Calculated properties

| crystal | system | functional | ΔE_ZPE, adsorbed reactant to TS [eV] | zero-point energy correction to the TS energy with respect to the isolated reactants [eV] | zero-point energy correction to the adsorption energy prior to reaction [eV] | ΔZPE_rxn (separated reactants → product) [eV] |
|---|---|---|---|---|---|---|
| Si(110) surface with each topmost Si atom bonded to one H atom | etch step (*Si)(*SiH)SiF2 + HF(g) → (*SiH)SiF3 + *SiH (HF breaking the Si-Si back bond; once the site has reacted with 1 HF), 1.25 nm² supercell | r²SCAN+rVV10 | -0.08 | -0.02 | 0.06 | 0.03 |